Computed values

- Al₃B₃As₄Sb₂ in No. 156: DFT-PBEsol computed energy gap 0.00 eV